Computed values

- MoCoNi2Al2 (I4/mmm): DFT-LDA (remark: doubtful: it includes the strain energy of another functional's geometry) formation energy referenced to the P4/mmm phases of MoNi3Al2 and MoCo3Al2 10.85 meV/atom
- MoCo2NiAl2 (I4mm): DFT (PBEsol) formation energy referenced to the P4/mmm phases of MoNi3Al2 and MoCo3Al2 12.03 meV/atom, VRH Poisson's ratio 0.300, polycrystalline longitudinal sound velocity 6.666 km/s, polycrystalline shear wave velocity 3.565 km/s, elastic Debye temperature θ_D 520.8 K